First-principles data

| crystal | space group | functional | result | lab value |
|---|---|---|---|---|
| ilmenite AgSbO3 | R-3 | r2SCAN+U | formation energy per atom -1.2 eV/atom | - |
| hexagonal In1 Nb1 Te2 | P$\bar{6}$m2 | r²SCAN | V/N 29 A^3/atom | - |
| In2SiTe5 | Imm2 | r²SCAN | shear modulus μ 10 GPa; E 27 GPa | - |
| rhombohedral Al1 O3 Ti1 | R32 | GGA-PBE | total magnetic moment per atom 0.0 Bohr magnetons per atom | - |
| cubic Ag1 La1 Mg1 Sr1 | F$\bar{4}$3m | r²SCAN | formation energy per atom -0.1 eV/atom | - |
| tetragonal Gd2 Pb1 Pd2 | P4/mbm | r²SCAN | mass per unit volume 10.66 g/cm^3; energy above the lowest-energy combination of other phases -45 meV/atom; cohesive energy per atom 4.66 eV/atom; Fermi-level density of states 0.52 per eV per atom | - |
| tetragonal As1 Au2 Cs1 | P4$_1$2$_1$2 | r²SCAN | formation energy per atom -0.4 eV/atom | - |
| tetragonal Li1 Mn1 Na1 O2 | P$\bar{4}$m2 | r²SCAN | V/N 13 A^3/atom | - |
| orthorhombic Co1 O3 Rb2 | Cmcm | r2SCAN+U | mass per unit volume 3.87 g/cm^3; energy above the lowest-energy combination of other phases -35 meV/atom | - |
| TlF3 | R-3c | AFQMC on cohesion (with the RPA's size correction) | cohesive energy from auxiliary-field quantum Monte Carlo 3.10 eV/atom; relative correlation contribution to the cohesive energy 42 % | - |
| monoclinic Cs2 Nb1 O6 Sb1 | C2/m | r²SCAN | mass per unit volume 5.38 g/cm^3; energy above the lowest-energy combination of other phases 0 meV/atom; cohesive energy per atom 4.96 eV/atom | - |
| tetragonal ditantalum silicide | P4/nmm | r²SCAN | mass per unit volume 13.13 g/cm^3; cohesive energy per atom 7.28 eV/atom; Fermi-level density of states 0.47 per eV per atom | Ta2Si (C16, I4/mcm): density = 13.5 g/cm³ |